{"formula": "Li2Pd2H", "sg": "Cmce", "case": "(100) surface", "xc": "GGA-PBEsol", "surface energy [J/m²]": 1.16}
{"formula": "ZrNb3Mn8", "sg": "Cm", "case": "(001) surface", "xc": "r²SCAN", "surface energy [J/m²]": 2.35}
{"formula": "Ti3NbFe6Sb4", "sg": "Cmm2", "case": "(201) surface", "xc": "r²SCAN", "surface energy [J/m²]": 1.53}
{"formula": "Ti4Fe3Pd4Sn4", "sg": "P-43m", "case": "(110) surface", "xc": "r²SCAN", "surface energy [J/m²]": 1.45}
{"formula": "AcNiSb", "sg": "F-43m", "case": "(310) surface, no spin", "xc": "r²SCAN", "surface energy [J/m²]": 0.82}
{"formula": "orthorhombic IrAlSi", "sg": "Pnma, orthorhombic", "case": "(100) slab", "xc": "r²SCAN", "surface energy [J/m²]": 0.63}
{"formula": "L10 FeNi", "sg": "P4/mmm, tetragonal", "case": "(101) slab", "xc": "r²SCAN", "surface energy [J/m²]": 2.34}
{"formula": "orthorhombic TaMn₂B₄", "sg": "Immm, orthorhombic", "case": "(015) slab", "xc": "r²SCAN", "surface energy [J/m²]": 2.70}
{"formula": "cubic Ti₃Co₈ZnSi₄", "sg": "Pm3̄m, cubic", "case": "(321) slab", "xc": "r²SCAN", "surface energy [J/m²]": 2.54}
{"formula": "rhombohedral ScNbMn₄", "sg": "R3m, rhombohedral", "case": "(101̄1) slab", "xc": "r²SCAN+rVV10", "surface energy [J/m²]": 2.00}
{"formula": "orthorhombic Y₂PtAl", "sg": "Amm2, orthorhombic", "case": "(001) slab", "xc": "r²SCAN", "surface energy [J/m²]": 0.91}
{"formula": "LiCd2InTe4", "sg": "I-42m", "case": "(102) surface", "xc": "r²SCAN", "surface energy [J/m²]": 0.31}